Computed values

| Crystal | System | Theory | Remark | Result |
|---|---|---|---|---|
| β-Si3N4(0001) surface with 6.0 NH2/nm² and 6.0 NH/nm² | reaction N-H* + Cu(acac)2 → N-Cu(acac)* + Hacac (first ligand exchange), surface supercell of 1.50 nm² | rev-vdW-DF2//r2SCAN+rVV10 | not checked against measurements | adsorption energy before reaction (negative if bound) -0.86 eV; reaction energy (from the separated reactants to the separated products) 0.50 eV; reaction energy (from the separated reactants to the separated products, at the best site found) 0.11 eV; reaction energy (from the separated reactants to the adsorbed products, before desorption) -0.03 eV; desorption energy of the gaseous product 0.53 eV |
| α-cristobalite SiO2(101) with 4.9 F per nm² | etch step (*O)SiF3 + H(g) → *O• + SiHF3(g) (H• breaking the last Si-O back bond, from the Si side; once the site has reacted with 2 HF), 1.63 nm² cell | r2SCAN+rVV10 | not checked against measurements | adsorption energy before reaction (negative if bound) -0.07 eV |
| Ge(111) with a full layer of H, one on each top Ge atom | etch step (*Ge)3Ge(CH3) + HCl(g) → (*Ge)2GeCl(CH3) + *GeH (HCl breaking the Ge-Ge back bond), cell area 1.25 nm² | ωB97M-V//r2SCAN+rVV10 | not checked against measurements | adsorption energy before reaction (negative if bound) -0.14 eV; reaction energy (from the separated reactants to the product) 0.42 eV |